When ScInAl2O6 [P-3m1, #164] is calculated with rMS-RPBEl, the heat of formation is -2.64 eV atom⁻¹.

When Mg6ZnGa [Pm-3, #200] is calculated with r²SCAN, the density is 2.904 g/cm^3, the average nearest-neighbor distance is 2.792 angstrom, the a is 5.436 angstrom and the ⟨d⟩ from the Ga site to its 12 NNs is 3.041 angstrom.

When SnGe12Si3 [P3m1, #156] (biaxial ε∥ = -3%, (0001) plane) is calculated with LDA, the strain-induced change in total energy is 22.47 meV per atom and the average in-plane stress (tensile positive) is -5.562 GPa.

When chalcopyrite CdSiAs2 (biaxial ε∥ = +2%, (100) plane) is calculated with PET-MAD-S 1.6 (machine-learned potential), the volume per atom is 24.4 A^3/atom.

When RbK2ReO4 [I-4, #82] is calculated with LC-ωPBE, the compression modulus is 32 GPa.

When Si4GeSn3 [R3m, #160] (biaxial ε∥ = -1%, (0001) plane) is calculated with HSE06, the calculated Eg is 0.00 eV.

When IrPt2 [Immm, #71] is calculated with r²SCAN-L, the density of states N(E) averaged over approximately EF ± 0.2 eV is 1.749 states/eV per atom and the Fermi-surface average of vF is 3.468 10⁵ m/s.

We ran PBEsol on SrGe2 [R-3m, #166] (remark: without LO-TO splitting) and found that its highest-frequency Γ mode without LO–TO splitting is 226 cm-1.

We ran PBEsol on NbRhCu4 [F-43m] and found that its wavenumber of the lowest-lying optical phonon at the Brillouin zone centre (negative if imaginary) is 98.09 cm-1.

We ran PET-OMAD-S (machine-learned potential) on NaAgS [P4/nmm, #129] and found that its heat of formation is -0.59 eV atom⁻¹.

We ran PBEsol+U on HgZn3SeTe3 [R3m, #160] (at 3 GPa) and found that its calculated Eg is 0.00 eV.

We ran HSE06 on CuAl2-type Ta2Ni [I4/mcm, #140] and found that its density of states N(E) averaged over approximately EF ± 0.2 eV is 0.711 states/eV per atom.

When α-AgGaO2 is calculated with WC, the calculated Eg is 0.61 eV. In experiments on it, the band gap is 2.38 eV (α, delafossite).

We ran MACE-MPA-0 (machine-learned potential) on Eu2FeH6 [Fm-3m] (+0.5% biaxial strain in the (001) plane) (remark: without LO-TO splitting) and found that its highest-frequency Γ mode without LO–TO splitting is 1610 cm-1.

When Al2ZrN2 [C2/m] is calculated with BEEF-vdW, the density of states N(E) averaged over approximately EF ± 0.4 eV is 0.273 states/eV per atom.

When TaZrMoS6 [P3m1, #156] is calculated with rVV10, the heat of formation is -1.15 eV atom⁻¹.